Computed values

r²SCANh gives ilmenite MgSnO₃ an energy of formation of -2.3 eV per atom.

r2SCAN predicts that YMgAg (P-62m) has an energy of formation of -0.3 eV per atom.

r²SCAN+rVV10 predicts that Sr₃GeO₅ (I4cm, tetragonal) has an energy of formation of -2.8 eV per atom.

r²SCAN+rVV10 predicts that GaVO₄ (I4̄, tetragonal) has an energy of formation of -2.3 eV per atom.

r²SCAN+rVV10 predicts that InSnTe₃ (R3̄, rhombohedral) has an energy of formation of -0.3 eV per atom.

r²SCAN+rVV10 gives LaBiS3 (P21/m) an energy of formation of -1.5 eV per atom.

r2SCAN predicts that ScFeAl (Amm2) (no spin) has an energy of formation of -0.2 eV per atom.

r2SCAN gives Sc₁₂Ni₅In (Immm, orthorhombic) an energy of formation of -0.4 eV per atom.